Simulation summary

NiSi (space group Pnma), defect pair formed by two off-centre N-on-Ni substitutionals, MnP type structure, 96-site supercell, 5.44 Å apart, on lattice sites 4.08 Å apart, sharing no host neighbours, each N beside 3 Si and 1 Ni by r2SCAN meta-GGA -> off-center displacement of N (higher of 2 different values) 1.04 Å